DFT results

r2SCAN, with a whole hole gives Tl2SrO4 in Pnma (element: O, hole: whole) a first inflection of the O K edge with a whole hole of 529.7 eV, a first peak of the O K edge with a whole hole of 530.4 eV, a cross-section at the first peak of the O K edge with a whole hole of 0.902 Mb and a tallest peak of the O K edge with a whole hole of 535.3 eV.